When an antimony atom occupying a sulfur lattice site (site 6 of 6) in triclinic Cd4Hg3S6Se (P1, no. 1) (1/12 substitution) is calculated with r²SCANh, the calculated largest gap near EF is 0.260 eV and the calculated energy gap between occupied and unoccupied states is 0.000 eV.

When a neutral mercury self-interstitial in trigonal AlCsF6Hg (P312, no. 149) (27-site supercell) is calculated with DD-RSH-CAM, the calculated largest gap near EF is 6.279 eV and the calculated energy gap between occupied and unoccupied states is 6.279 eV.

We ran r2SCAN on a bismuth atom occupying a tellurium lattice site (site 5 of 5) in monoclinic ordered ZnSe0.375Te0.625 (Cm, no. 8) (doped with 10% bismuth) and found that its calculated largest gap near EF is 0.625 eV and its calculated energy gap between occupied and unoccupied states is 0.000 eV.

When Ti substituting for Cr in MgCr3VS8 (R3m) (1 in 6) is calculated with GW (G0W0 from r²SCAN), the calculated largest gap near EF is 1.141 eV and the calculated energy gap between occupied and unoccupied states is 1.141 eV.

We ran LDA on a neutral missing sulfur atom in orthorhombic CuRb2S4Ta (Fddd, no. 70) (32-site supercell) and found that its calculated largest gap near EF is 1.734 eV and its calculated energy gap between occupied and unoccupied states is 1.734 eV.

We ran GW (G0W0 from r²SCAN) on a neutral Al-on-Ga antisite (site 1 of 4) in In2Ga4AlAs7 (R3m) (56-atom cell) and found that its calculated largest gap near EF is 0.925 eV and its calculated energy gap between occupied and unoccupied states is 0.925 eV.

We ran HISS on NaBiHf2O6 (C2/m) and found that its calculated largest gap near EF is 4.807 eV and its calculated energy gap between occupied and unoccupied states is 4.807 eV.

When a lithium atom occupying a tungsten lattice site in 2H-Se2W (P63/mmc, no. 194) (1/18 substitution) is calculated with DSH, the calculated largest gap near EF is 0.495 eV and the max. atomic spin moment ms is 0.130 μB. When undoped Se2W (P63/mmc) is measured, the band gap is 1.2 eV (indirect).